Compound	Space group	Functional	Calculated widest gap near the Fermi level [eV]	Calculated gap between filled and empty levels [eV]	Largest spin moment on one atom [μB]
trigonal CaF6Mn	#149	HSE06	5.393	5.393	2.872